B19 MoRh (space group Pmma), (001) surface, 4.8 Å film
functional: HISS
remark: doubtful: it includes the strain energy of another functional's geometry
surface energy: 2.59 J/m²

Ti4Ru5Ga (space group P4/mmm), (110)-oriented surface, t_film = 6.5 Å
functional: DFT (PBEsol)
surface energy: 2.73 J/m²

Ta2CuPtPd12 (space group I4/mmm)
functional: DFT (PBEsol)
elastic Debye temperature: 335.4 K

hafnium diboride, (10-11) slab, ≈15 Å thick, Hf → V substitution at the outermost Hf sites
functional: DFT (PBEsol)
density of states within about 0.2 eV of the Fermi level: 0.212 states/eV per atom

CaAl4 (space group I4/mmm), (100)-oriented surface, t_film = 4.3 Å
functional: r2SCAN+D4
work function: 3.98 eV

gadolinium tritelluride, I(Te) center (6-fold site) in a sheet, 1-in-24 replacement
functional: r2SCAN meta-GGA
remark: doubtful
work function: 5.01 eV

Np4As3P (space group Im-3m)
functional: AM05
density of states within about 0.4 eV of the Fermi level: 2.497 states/eV per atom
spin polarisation near the Fermi level: 87.41 %
largest spin moment on one atom: 3.700 μB

Ti2Pt2Se7Te (space group Pm), Pt(Ti)^{0} center (site 2 of 2), 24-site supercell
functional: MVS
density of states within about 0.4 eV of the Fermi level: 0.250 states/eV per atom

NaAgGa2Te4 (space group I-42m)
functional: HSE06 hybrid DFT
formation energy: -0.50 eV per atom

Pb4CdS5 (space group I4/m), (001)-oriented surface, t_film = 5.9 Å
functional: TM
electron affinity: 2.78 eV

Mn2FePtNi2 (space group P4mm), (110) surface, 7.7 Å film
functional: DFT (PBEsol)
density of states within about 0.2 eV of the Fermi level: 0.851 states/eV per atom
spin polarisation near the Fermi level: -38.94 %
largest spin moment on one atom: 3.980 μB

Ta3TiV6Cu2 (space group R3m)
functional: r2SCAN meta-GGA
formation energy: -0.01 eV per atom